Simulation summary

Crystal & Symmetry & Case & Theory & Remark & Result \\
\hline
V3S2Se4 & P3m1, no. 156 & - & r2SCAN+D3(BJ) & - & density of states within about 0.2 eV of the Fermi level 0.122 states/eV per atom; spin polarisation near the Fermi level 20.44 %; largest spin moment on one atom 1.101 μB \\
ordered Ti2Ga0.5Al0.5N & P-6m2, no. 187 & - & GGA-PBEsol & - & density of states within about 0.2 eV of the Fermi level 0.432 states/eV per atom \\
CsRuO3 & R-3m, no. 166 & - & MN15-L & - & density of states within about 0.2 eV of the Fermi level 0.470 states/eV per atom \\
AlTi4Mo5 & P4/mmm, no. 123 & - & DFT-LDA & doubtful & density of states within about 0.2 eV of the Fermi level 1.211 states/eV per atom \\
Ge3Se4 & C2/m, no. 12 & -0.8% biaxial strain in the (010) plane & r2SCAN meta-GGA & - & density of states within about 0.2 eV of the Fermi level 0.345 states/eV per atom; energy relative to the unstrained cell 0.994 meV/atom; mean in-plane stress, positive in tension -0.768 GPa \\
Sr2RuAlO6 & Fm-3m, no. 225 & - & PBEsol+SOC & not the ground state & density of states within about 0.2 eV of the Fermi level 0.321 states/eV per atom; largest spin moment on one atom 1.517 μB; largest orbital moment on one atom, in size 0.029 μB \\
TaTiPtSe6 & Cm, no. 8 & at 1 GPa & vdW-DF-C09 & - & density of states within about 0.2 eV of the Fermi level 0.538 states/eV per atom \\
YPdGa & P-62m, no. 189 & -2.4% biaxial strain in the (0001) plane & r2SCAN meta-GGA & doubtful & density of states within about 0.2 eV of the Fermi level 0.657 states/eV per atom; energy relative to the unstrained cell 10.43 meV/atom \\
Ag2SnSbSe4 & P2/m, no. 10 & -3.6% biaxial strain in the (001) plane, other dimensions held & GGA-PBEsol & - & density of states within about 0.2 eV of the Fermi level 0.203 states/eV per atom; energy relative to the unstrained cell 31.44 meV/atom; mean in-plane stress, positive in tension -6.748 GPa \\
W3Mo2N5 & Cm & -1% biaxial strain in the (001) plane & GGA-PBEsol & - & density of states within about 0.2 eV of the Fermi level 0.511 states/eV per atom; energy relative to the unstrained cell 4.455 meV/atom; mean in-plane stress, positive in tension -6.889 GPa \\
Ru3PtAl4 & R-3m & -0.75% biaxial strain in the (0001) plane & GGA-PBEsol & - & density of states within about 0.2 eV of the Fermi level 0.389 states/eV per atom; energy relative to the unstrained cell 2.131 meV/atom; mean in-plane stress, positive in tension -3.333 GPa \\
Co2SiGe & Cm & -0.8% uniaxial strain along [001] & GGA-PBEsol & - & density of states within about 0.2 eV of the Fermi level 0.550 states/eV per atom; energy relative to the unstrained cell 0.806 meV/atom; uniaxial stress, positive in tension -2.561 GPa \\
Zr6InSi & P-6m2, no. 187 & - & mTASK & doubtful: the run may have ended in a false, metastable or unconverged electronic or spin state & density of states within about 0.2 eV of the Fermi level 0.503 states/eV per atom \\
Pd5Ni & C2/m, no. 12 & on the lattice of Pd5Au & HSE06 hybrid DFT & - & density of states within about 0.2 eV of the Fermi level 0.575 states/eV per atom; spin polarisation near the Fermi level -60.62 %; largest spin moment on one atom 1.614 μB \\
In3Ag2Co2Sb3 & P3m1, no. 156 & -1.2% uniaxial strain along [1-100] & rev-vdW-DF2 & - & density of states within about 0.2 eV of the Fermi level 0.597 states/eV per atom; energy relative to the unstrained cell 0.411 meV/atom; uniaxial stress, positive in tension -0.623 GPa \\
La4Zn2Al & R-3m, no. 166 & - & GGA-PBEsol & - & density of states within about 0.2 eV of the Fermi level 1.008 states/eV per atom \\